r²SCAN+rVV10 with HSE06 band edges run on tetragonal AgGaSe₂(110) with a zircon-type TaBO₄(110) overlayer finished: valence band lineup (film measured from the substrate) = -3.32 eV, conduction band lineup (film measured from the substrate) = 0.581 eV